Computed values

In2SbP (P-4m2)
functional: HSE06+D3
energy of formation: -0.16 eV/atom

SbSe2 (C2/m), (001) surface
functional: band alignment in G0W0 (on r2SCAN's bands)
ionisation energy by G0W0 at the most stable face: 5.53 eV
electron affinity by G0W0: 4.24 eV